Simulation summary

| Formula | Theory | Remark | Total energy with respect to the R-3 structure [meV per atom] |
|---|---|---|---|
| LiNbO3-type zinc metatitanate | HSE06 | doubtful: it includes the strain energy of another functional's geometry | 27.48 |